Calculated properties

rutile (TiO2), pair made of a Mg substitutional on Ti and a F substitutional on O (Mg(Ti)–F(O)), charge 0, spin 1/2, about C1 symmetry, nucleus: F with 1 Mg at 2.01 Å and 2 Ti at 2.09 to 2.11 Å, part of the defect, 2.6 Å from the atom with the most spin by DD-PBE0 on HSE06 geometries (remark: this charge is never the stable one) => ¹⁹F isotropic hfc constant -8.89 MHz, anisotropic ¹⁹F hyperfine constant b (A∥ = a + 2b) -1.82 MHz, spin density integrated over the atom's Voronoi cell -0.001 electrons
m-HfO2, pair made of a Sc substitutional on Hf and a F substitutional on O (Sc(Hf)–F(O)), charge +1, spin 1/2, on the O site with 3 Hf at a mean 2.08 Å, about C1 symmetry, nucleus: F with 2 Hf at 2.15 to 2.27 Å and 1 Sc at 2.19 Å, part of the defect, 2.78 Å from the atom with the most spin by r²SCAN on HSE06 geometries (remark: in a test radical the isotropic part was over 25% off the all-electron value) => ¹⁹F isotropic hfc constant 9.57 MHz, anisotropic ¹⁹F hyperfine constant b (A∥ = a + 2b) 14.2 MHz
hexagonal La2O3, pair made of a Ge substitutional on La and a F substitutional on O (Ge(La)–F(O)), charge -1, spin 1/2, on the O site with 4 La at a mean 2.39 Å, about C1 symmetry, nucleus: F with 3 La at 2.45 to 2.50 Å and 2 O at 2.79 to 2.80 Å, part of the defect, 3.21 Å from the atom with the most spin by PBEsol on HSE06 geometries (remark: this charge is never the stable one; in a test radical the isotropic part was over 25% off the all-electron value) => ¹⁹F isotropic hfc constant 15.2 MHz, anisotropic ¹⁹F hyperfine constant b (A∥ = a + 2b) 3.94 MHz